DFT results

r²SCAN predicts that Na₂SrSnS₄ [I4̄2m] has a crystallographic density Dx of 3.401 g/cm3, a mean NN distance of 2.612 Å, a lattice constant a of 7.107 Å, a c of 7.358 Å and an average distance from the Na site to its 14 nearest neighbors of 3.359 Å. Experiment gives Na2SrSnS4 (trigonal, R3c) a density of 3.248 g/cm³ (calculated from X-ray cell). HSE06 predicts that Cu2Ga2Te3S [C2] has a crystallographic density Dx of 5.604 g/cm3, a mean NN distance of 2.434 Å, a lattice constant a of 12.95 Å, a b of 5.910 Å, a c of 5.876 Å and a lattice angle β of the conventional cell of 116.1 degrees. r²SCAN predicts that Si5GeS12 [C2] has a crystallographic density Dx of 2.128 g/cm3, a mean NN distance of 2.141 Å, a lattice constant a of 10.81 Å, a c of 12.33 Å, a lattice angle β of the conventional cell of 115.8 degrees and an average distance d_avg from Ge to the 4 nearest atoms of 2.231 Å. r²SCAN gives Be4SiGe [R-3m] a crystallographic density Dx of 3.011 g/cm3, a mean NN distance of 2.295 Å, a lattice constant a of 3.765 Å, a c of 18.43 Å and an average distance from the Be site to its 4 nearest neighbors of 2.305 Å. PBEsol gives InAlS2 [C2/c] a crystallographic density Dx of 3.672 g/cm3, a mean NN distance of 2.432 Å, a lattice constant a of 9.814 Å, a b of 8.053 Å, a c of 5.885 Å and a lattice angle β of the conventional cell of 126.8 degrees. r²SCAN predicts that TiZrGe [Pmm2] has a crystallographic density Dx of 6.389 g/cm3, a mean NN distance of 2.727 Å, a lattice constant a of 3.818 Å, a b of 3.864 Å, a c of 7.460 Å and an average distance from the Zr site to its first coordination shell of 2.768 Å. r²SCAN predicts that A15 V₃Pt (under uniaxial strain of +0.75% in the [110] direction) has a crystallographic density Dx of 10.53 g/cm3, a mean NN distance of 2.462 Å, a shortest V–neighbor distance in the first coordination shell of 2.389 Å, a distance from vanadium to the furthest atom in its first coordination sphere of 2.947 Å and a strain averaged over the two transverse directions of -0.235 %. r²SCAN gives Pd₅Zn₂Cu [I4/mmm] a crystallographic density Dx of 10.71 g/cm3, a mean NN distance of 2.635 Å, a lattice constant a of 6.097 Å, a c of 6.062 Å and an average distance from the Zn site to its 12 nearest neighbors of 2.770 Å. r²SCAN predicts that HgWN2 [P63/mmc] has a crystallographic density Dx of 13.08 g/cm3, a mean NN distance of 2.266 Å, a lattice constant a of 2.961 Å, a c of 13.79 Å and an average distance from the Hg site to its 6 nearest neighbors of 2.845 Å. r²SCAN predicts that PtPbS [Pca2₁] has a crystallographic density Dx of 11.70 g/cm3, a mean NN distance of 2.541 Å, a lattice constant a of 6.287 Å, a b of 6.245 Å, a c of 6.282 Å and an average distance from the Pb site to its 4 nearest neighbors of 2.722 Å. PBEsol predicts that Ta2RhPd [P4/mmm] has a crystallographic density Dx of 15.22 g/cm3, a mean NN distance of 2.771 Å, a lattice constant a of 2.807 Å, a c of 7.912 Å and an average distance from the Pd site to its 12 nearest neighbors of 2.832 Å. r²SCAN gives RuSi [Pnma] a crystallographic density Dx of 7.986 g/cm3, a mean NN distance of 2.436 Å, a lattice constant a of 5.733 Å, a b of 2.964 Å, a c of 6.323 Å and an average distance from the Ru site to its 10 nearest neighbors of 2.641 Å. Experimentally, RuSi (cubic) has a density of 8.246 g/cm³. r²SCAN gives NiAs-type MgSe a crystallographic density Dx of 4.192 g/cm3, a mean NN distance of 2.735 Å, a lattice constant a of 3.841 Å, a c of 6.404 Å and a minimum pair distance r_min around Mg sites of 2.735 Å. As measured, MgSe (rock salt, Fm-3m) has a density of 4.21 g/cm³. r²SCAN gives Ta4Mo3Pt [Pmmm] a crystallographic density Dx of 15.07 g/cm3, a mean NN distance of 2.746 Å, a lattice constant a of 3.258 Å, a b of 4.537 Å, a c of 8.994 Å and an average distance d_avg from Ta to the 8 nearest atoms of 2.785 Å. HSE06 predicts that CaGeF₆ [Fm3̄m] has a crystallographic density Dx of 2.825 g/cm3, a mean NN distance of 1.854 Å, a lattice constant a of 8.108 Å and an average distance from the Ge site to its 6 nearest neighbors of 1.797 Å. When CaGeF6 (Fm-3m) is measured, a = 7.96 Å (ordered ReO3 type, high-temperature form, at or above 390 K). r²SCAN predicts that TaRuNiCu [I4̄m2] has a crystallographic density Dx of 12.57 g/cm3, a mean NN distance of 2.629 Å, a lattice constant a of 3.879 Å, a c of 7.096 Å and an average distance from the Ru site to its 12 nearest neighbors of 2.667 Å. PBEsol predicts that Pb₄CdS₅ [R3̄m] has a crystallographic density Dx of 7.498 g/cm3, a mean NN distance of 2.881 Å, a lattice constant a of 4.103 Å, a c of 50.18 Å and an average distance from the S site to its 6 nearest neighbors of 2.902 Å. r²SCAN gives Cs₂GeCl₂I₂ [I4/mmm] a crystallographic density Dx of 3.998 g/cm3, a mean NN distance of 3.062 Å, a lattice constant a of 5.416 Å, a c of 18.78 Å and an average distance from the Ge site to its 4 nearest neighbors of 2.708 Å. r²SCAN gives BiS2 [C2/c] a crystallographic density Dx of 5.966 g/cm3, a mean NN distance of 2.571 Å, a lattice constant a of 12.55 Å, a b of 7.149 Å, a c of 7.255 Å and a lattice angle β of the conventional cell of 110.9 degrees. r²SCAN predicts that Cd₇S₃Te₄ [Imm2] has a crystallographic density Dx of 5.398 g/cm3, a mean NN distance of 2.666 Å, a lattice constant a of 4.426 Å, a b of 31.27 Å, a c of 6.193 Å and an average distance from the Cd site to its 4 nearest neighbors of 2.717 Å. r²SCAN predicts that CaZn₃SeTe₃ [R3m] has a crystallographic density Dx of 4.783 g/cm3, a mean NN distance of 2.621 Å, a lattice constant a of 4.383 Å, a c of 43.70 Å and an average distance from the Ca site to its 4 nearest neighbors of 2.850 Å. r²SCAN predicts that LaNiAs [I41md] has a crystallographic density Dx of 7.344 g/cm3, a mean NN distance of 2.629 Å, a lattice constant a of 4.145 Å, a c of 14.35 Å and an average distance from the Ni site to its 3 nearest neighbors of 2.392 Å. r²SCAN predicts that ordered RbZnAs₀.₅Sb₀.₅ [P6̄m2] has a crystallographic density Dx of 4.429 g/cm3, a mean NN distance of 2.930 Å, a lattice constant a of 4.409 Å, a c of 11.10 Å and an average distance from the Rb site to its 12 nearest neighbors of 3.766 Å. PBEsol gives YInTe₂ [Amm2] a crystallographic density Dx of 6.886 g/cm3, a mean NN distance of 2.977 Å, a lattice constant a of 4.490 Å, a b of 4.232 Å, a c of 11.65 Å and an average distance from the In site to its 7 nearest neighbors of 3.072 Å. r²SCAN predicts that Ru₂CoAl₃ [P4/mmm] has a crystallographic density Dx of 7.471 g/cm3, a mean NN distance of 2.533 Å, a lattice constant a of 2.940 Å, a c of 8.793 Å and an average distance from the Ru site to its 14 nearest neighbors of 2.726 Å. PBEsol gives SnSiO4 [P1] a crystallographic density Dx of 3.043 g/cm3, a mean NN distance of 1.705 Å, a lattice constant a of 5.292 Å, a b of 7.081 Å, a c of 7.089 Å and an average distance d_avg from Sn to the 4 nearest atoms of 1.940 Å. r²SCAN gives ordered Al₀.₅In₀.₅P₀.₂₅As₀.₂₅Sb₀.₅ [Fmm2] a crystallographic density Dx of 4.697 g/cm3, a mean NN distance of 2.538 Å, a lattice constant a of 8.517 Å, a b of 8.632 Å, a c of 12.18 Å and an average distance d_avg from In to the 4 nearest atoms of 2.703 Å. r2SCAN+D3(BJ) predicts that ordered ReS₁.₂₅Se₀.₇₅ [Cm] has a crystallographic density Dx of 8.393 g/cm3, a mean NN distance of 2.409 Å, a lattice constant a of 26.16 Å, a b of 3.066 Å, a c of 5.775 Å and a lattice angle β of the conventional cell of 102.7 degrees. r²SCAN predicts that TaW₂MoCo₂ [Fmm2] has a crystallographic density Dx of 14.81 g/cm3, a mean NN distance of 2.495 Å, a lattice constant a of 4.793 Å, a b of 8.451 Å, a c of 8.438 Å and an average distance from the W site to its 15 nearest neighbors of 2.900 Å. r²SCAN gives Ta₃Ru [Pm3̄n] a crystallographic density Dx of 15.81 g/cm3, a mean NN distance of 2.643 Å, a lattice constant a of 5.134 Å and a minimum pair distance r_min around Ru sites of 2.870 Å. r²SCAN predicts that TiRuCN [I4̄m2] has a crystallographic density Dx of 7.425 g/cm3, a mean NN distance of 2.107 Å, a lattice constant a of 4.294 Å, a c of 8.488 Å and an average distance from the Ru site to its 6 nearest neighbors of 2.145 Å. r²SCAN gives SrRuSn₃ [I4mm] a crystallographic density Dx of 6.988 g/cm3, a mean NN distance of 2.760 Å, a lattice constant a of 4.835 Å, a c of 11.07 Å and an average distance from the Sn site to its first coordination shell of 2.840 Å.